Calculated properties

a 2-atom Ag cluster on β-Si3N4(10-10) with 4.5 NH2 and 4.5 NH per nm², unreacted with the surface | HSE06+D3(BJ)//r²SCAN+rVV10 (remark: the same calculation in r2SCAN+rVV10 missed its lab check; may include a change of the surface itself) | energy of the heaped or upright form less the flat-lying form 0.35 eV
a free-standing (10-10) film of 6 cation layers cut from wurtzite (P63mc) GaN, 2×1 cell, bare, doped with 1 Sc for Ga per 33 Å² cell, dopants in the outermost cation layer | r²SCAN on r²SCAN+rVV10 geometries (remark: not checked against measurements) | solution energy (taking up rock-salt ScN and giving off wurtzite GaN) 0.634 eV per Sc | change on doping in the vacuum-level step (face near the dopants minus far face) -1.73 eV
a single Fe adatom on Fe(110) | r²SCAN+rVV10 (remark: this method missed its lab check on metal adatoms) | adsorption energy from the free atom (negative if bound) -4.289 eV
ZnO (P63mc), Sn on Zn's site at the threading mixed (a+c) dislocation, Burgers vector 1/3⟨11-23⟩, line along [0001], glide plane (1-100), lowest core structure found, one defect per 10.4 Å of line | r2SCAN meta-GGA (remark: this method missed its lab check in Si; may not be converged with the cell's size) | binding energy to the dislocation (positive if they attract, Fermi level 0.11 eV above the valence band) 1.22 eV | binding energy to the dislocation (positive if they attract, Fermi level 1.19 eV above the valence band) 1.22 eV
complex-formation equilibrium Ce(C<sub>2</sub>O<sub>4</sub>)(H<sub>2</sub>O)<sub>7</sub>⁺ + C<sub>2</sub>O<sub>4</sub>²⁻ = Ce(C<sub>2</sub>O<sub>4</sub>)<sub>2</sub>(H<sub>2</sub>O)<sub>4</sub>⁻ + 3 H<sub>2</sub>O in aqueous medium, ligand, in any protonation state: oxalate | PBE0-D3(BJ)/SMD//B3LYP-D4 with no outer waters (remark: the same calculation in ωB97M-V/SMD missed its lab check; the method's mean absolute error on like measurements is 10.0 log units) | log10 of the binding constant at 25 °C 11.3
non-crystalline In–Ga–Zn oxide with [In]:[Ga]:[Zn] = 1:1:2, nearest metal to an H on metal at an O vacancy holding two H (charge 0) | HSE06 on r²SCAN geometries (remark: such values missed their lab check; a learned potential made the glass; some sites include a lasting rearrangement of the glass) | size of the quadrupole coupling C_Q of ⁶⁷Zn (mean over 7 sites where that is Zn) 20.0 MHz | size of the quadrupole coupling C_Q of ⁶⁷Zn (lowest of 7 sites where that is Zn) 13.2 MHz | size of the quadrupole coupling C_Q of ⁶⁷Zn (highest of 7 sites where that is Zn) 34.0 MHz | scatter (1σ) of the size of the quadrupole coupling C_Q of ⁶⁷Zn (over 7 sites where that is Zn) 7.4 MHz
AlN(10-10), with one NH2 on each top Al and one H on each top N, band of the N-H stretch of weakly hydrogen-bonded NH bonded to Al and Hf (one mode per cell) at the reacting site before the step N-H* + N-Hf(NH2)3* → (N)2Hf(NH2)2* + NH3 (earlier: HfCl4 binds at N-H and loses Cl as HCl, then NH3 replaces the grafted group's Cl with NH2, releasing HCl (three times)), 0.9 nm² cell | r²SCAN+rVV10 (remark: rough for a hydrogen-bonded group) | anharmonic wavenumber (Morse estimate) 3260 cm-1
Cd-substituted InAlP<sub>2</sub> (P-4m2, 12.5% of the Al sublattice, dopant concentration 1.4×10²¹ cm⁻³), ordered alloy supercell, periodic charge-neutral doping, pristine r2SCAN lattice constants, SOC not included | HSE06 on r²SCAN geometries (remark: this method missed its lab check) | calculated change in the band gap on doping (between the host-like band edges) -0.014 eV
α-Al2O3 (R-3c), Si on Al's site next to interstitial O, charge 0, spin 1/2, about C1 symmetry, nucleus: Al with 6 O at 1.83 to 2.06 Å, 2.31 Å from the atom with the most spin | PBEsol on HSE06 geometries (remark: this charge is never the stable one) | quadrupole coupling eQVzz/h of ²⁷Al 4.52 MHz | net spin on the atom (in its Voronoi cell) -0.005 electrons
a-HfO<sub>2</sub>/a-InGa<sub>3</sub>Zn<sub>2</sub>O<sub>8</sub> stack, model's 2 O atoms bonded to two Hf, one Ga and one In in the amorphous HfO2 in a stack | PBEsol on HSE06 geometries (remark: atoms' shifts narrowly missed their lab check; one small model of the interface) | mean initial-state O 1s binding-energy shift (relative to the mean line inside the amorphous HfO2) 0.22 eV | lowest initial-state O 1s binding-energy shift (relative to the mean line inside the amorphous HfO2) -0.10 eV | highest initial-state O 1s binding-energy shift (relative to the mean line inside the amorphous HfO2) 0.55 eV
gaseous CF3C≡CF, name: tetrafluoropropyne | binary-encounter-Bethe (BEB) theory on G0W0 levels//ωB97X-D3(BJ) (remark: this method missed its lab check) | peak total electron-impact ionization cross section 9.27 Å²
the reaction WOCl4(g) + 2 Al(CH3)3(g) → W(s) + 2 Al(CH3)Cl2(g) + CO(g) + 3 CH4(g) | ωB97M(2) with measured sublimation enthalpies (remark: the same calculation in ωB97M-V missed its lab check) | reaction enthalpy at 298 K -3.67 eV
cubic Si (silicon) (Fd-3m), palladium interstitial at the Lomer edge dislocation, Burgers vector 1/2⟨110⟩, line along ⟨110⟩, glide plane (001), core structure: 5/7 ring, one defect per 15.4 Å of line | r2SCAN meta-GGA (remark: this method missed its lab check; the crystal between the cell's cores is strongly sheared) | binding energy to the dislocation (positive if they attract, charge 0) 0.95 eV
N on O's site in amorphous Ga-Zn oxide (Ga:Zn = 1:1), at an O site originally bonded to Ga at 1.85 Å, Ga at 1.86 Å, Ga at 1.87 Å | DD-PBE0 (remark: a learned potential made the glass; not checked against measurements, and a related check on crystals missed; one site in one model) | transition level below conduction band (+1/-1) 1.92 eV | transition level above valence band (+1/-1) 2.49 eV
ALD surface step MoF<sub>5</sub>* + Al* → MoF<sub>4</sub>* + AlF* on Mo(110) with 14.3 nm⁻² of preadsorbed Al, A = 1.12 nm² | r²SCAN+rVV10//rev-vdW-DF2 (remark: the same calculation in rev-vdW-DF2 missed its lab check on clean surfaces' barriers; an adsorbed state may be short-lived; it may split as it lands) | activation barrier from the separately adsorbed reactants 0.74 eV
amorphous oxide of Ga and Zn in the atomic ratio 2:1, O atom (bonded to 2 Ga and 1 Zn; 3.26 Å from the defect) at an O vacancy holding one H (charge -1; as H on metal; the missing O was bonded to 2 Ga and 1 Zn; nearest metals Ga at 1.8 Å, Ga at 1.9 Å, Ga at 3.1 Å, Ga at 3.1 Å and Zn at 3.3 Å) | r2SCAN meta-GGA (remark: such values missed their lab check; a learned potential made the glass; metals trap two of the electrons) | quadrupole coupling C_Q of ¹⁷O 5.40 MHz | field-gradient asymmetry η 0.85